Within r2SCAN+rVV10, a single B adatom on clean TiN(100) is found to have a nearest N neighbor distance at the minimum-energy binding site of 1.39 Å, an adatom z coordinate at its ground-state site, with the clean surface's topmost atom at z = 0 of 1.21 Å, a Bader charge at the lowest-energy site of 0.31 e and an adatom spin moment magnitude (Hirshfeld) at the preferred adsorption site of 0.00 μ_B.